Simulation summary

HSE06 (partly with r²SCAN force constants) + T-matrix and Boltzmann transport run on 3C-SiC (F-43m), Br on C's site, charge +1, no free-carrier scattering, 1e20 defects/cm³ (remark: the same calculation in r2SCAN missed its lab check on dopants that give free carriers; the defect's scattering is probably a little low; may not be converged in the phonon mesh; from a small supercell, whose images affect the defect strongly) finished: lattice thermal conductivity reduction at 300 K = 62 %, additional thermal resistivity at 300 K = 3.0 m K/kW
r²SCAN on HSE06 geometries run on monoclinic hafnium(IV) oxide, fluorine–sulfur complex (F_O–S_O), charge 0, spin 1/2, on the O site with 3 Hf at a mean 2.08 Å and the O site with 3 Hf at a mean 2.08 Å, about C1 symmetry, nucleus: Hf with 7 O at 2.05 to 2.27 Å, 3.49 Å from the atom with the most spin (remark: this charge is never the stable one) finished: spin density integrated over the atom's Voronoi cell = 0.015 electrons
HSE06 on r²SCAN geometries run on amorphous indium zinc oxide with an atomic In:Zn ratio of 2:1, O atom (bonded to 3 In and 1 Zn at 1.93 to 2.28 Å), sample 5, generated by quenching, no defect introduced (remark: such values missed their lab check; a learned potential made the glass) finished: oxygen-17 quadrupolar coupling C_Q = 1.69 MHz
PBEsol on r²SCAN geometries run on added Li atom in a-Ni₅₀Ta₅₀, initial guess: largest voids, structure relaxed, mean across sites (remark: not checked against measurements; a learned potential made the glass) finished: solution energy with respect to elemental bulk Li = 1.16 eV, E_sol at the TS of the minimum-barrier hop (vs. bulk Li) = 2.34 eV
r2SCAN run on amorphous indium gallium oxide with an atomic In:Ga ratio of 1:1, Ga atom (with a share of the trapped electrons; neighbours O at 1.88, 1.88 and 1.94 Å; nearest metal In at 2.67 Å; 1.5 Å from the defect) at an O vacancy (charge 0; the missing O was bonded to 1 In and 2 Ga; nearest metals Ga at 1.5 Å, In at 1.6 Å, Ga at 2.6 Å, Ga at 3.3 Å and In at 3.4 Å) (remark: such values missed their lab check; a learned potential made the glass; the sign means little, as η is near 1) finished: ⁷¹Ga C_Q = -12.6 MHz, EFG asymmetry parameter η = 0.99
rev-vdW-DF2//r²SCAN+rVV10 run on initially bare α-Al2O3(1-102), after adsorbing 6.6 HF per nm², 1.22 nm² cell finished: vacuum level offset between the modified and unmodified surfaces (modified minus unmodified), referenced to the bulk-like region of the slab = 1.93 eV
rev-vdW-DF2 run on C2H5OH(ads) on clean Ru(101̄0), associative (non-dissociative) adsorption at 1.09 nm⁻² finished: shortest bond from adsorbate O to surface Ru = 2.22 angstrom
RPA@PBEsol//r²SCAN+rVV10 run on Ge(100)-(2×1), with one H on each dimer atom, after replacing 4.7 H per nm² by F, reaction H(surface) + HF(g) → F(surface) + H2(g), 1.28 nm² cell (remark: r2SCAN+rVV10 missed its lab check on metals) finished: average ΔE of reaction over the coverage range from zero to the present coverage = -0.26 eV
DD-PBE0 run on interstitial O in amorphous In-Ga-Zn-O with an In:Ga:Zn atomic ratio of 3:1:2, site whose q = 0 relaxed structure is a peroxide, cation distances 1.99 Å (Zn), 2.29 Å (In) and 2.36 Å (In) for one O, 2.15 and 2.48 Å (both In) for the other, n-type limit with EF at the CBM, ½O₂ reservoir (remark: a learned potential made the glass; not checked against measurements, and a related check on crystals missed; one site in one model) finished: energy required to form the defect in charge state 0 = 1.18 eV, energy required to form the defect in charge state -2 = -1.23 eV
rev-vdW-DF2 run on SiH3CH3 adsorbed on Si-terminated PtSi(011) (axes b < a < c) precovered with 15.8 Si per nm², 1.58 nm² cell (remark: the search may have missed a lower arrangement of the layer) finished: d(C–H) in the adsorbate = 1.10 angstrom, d(C–Si) in the adsorbate = 1.88 angstrom, longest silicon-hydrogen bond length in the adsorbate = 1.50 angstrom
LDA run on 0°-aligned CdCl₂-on-SnSe₂ heterobilayer shifting laterally from AbC AbC to AbC BcA registry, sites labeled bottom to top, uppercase for anions and lowercase for cations, strained to the same lattice parameter (remark: not checked against measurements) finished: a-axis lattice constant = 3.763 angstrom, shift in the vacuum electrostatic potential step, Δ(V_above − V_below) = -30.1 mV, switchable 2D polarization (half the absolute change in out-of-plane dipole moment per unit area) = 0.133 pC/m, barrier for layer sliding away from the AbC AbC registry = 14.76 meV per unit cell, sliding barrier per area out of AbC AbC stacking = 1.204 meV Å⁻², barrier to interlayer sliding from the AbC BcA stacking order = 10.34 meV per unit cell
rev-vdW-DF2 run on single Ga adatom supported on a MoTe₂ monolayer sheet (remark: the same calculation in r2SCAN+rVV10 missed its lab check on metal adatoms) finished: E_ads (vs. isolated atom, negative = bound) = -1.258 eV